Computed values

Compound & Symmetry & Theory & Result \\
\hline
erbium palladium arsenide (ErPdAs) & Pnma, #62 & r²SCAN & σ_abs/V for a small spherical nanoparticle in water at λ = 400–700 nm 10 μm²/μm³; σ_abs/V for a small spherical nanoparticle in water at λ = 700–1350 nm 2.6 μm²/μm³ \\
CaIn4Bi2 intermetallic & P21/c, #14 & r²SCAN+rVV10 & number of 5s electrons per indium atom in filled states 1.3; occupied In 5s band center relative to the Fermi level -5.05 eV; number of 5p electrons per indium atom in filled states 1.9; occupied In 5p band center relative to the Fermi level -3.06 eV; number of 6s electrons per bismuth atom in filled states 1.8; occupied Bi 6s band center relative to the Fermi level -10.85 eV \\
Ba2PdIn4Ga3 intermetallic & P-4m2, #115 & r²SCAN & average Bader charge of Ba 1.25 e; average Bader charge of Pd -0.80 e; average Bader charge of In -0.09 e; average Bader charge of Ga -0.45 e \\
hafnium titanium silver nitride (HfTi2AgN) & P4/mmm, #123 & r²SCAN & shear elastic modulus 80.5 GPa; Young modulus 209 GPa; Poisson's coefficient ν 0.30; density 8.69 g cm⁻³; bulk modulus −V(∂P/∂V) 171 GPa; universal anisotropy index A^U 0.40 \\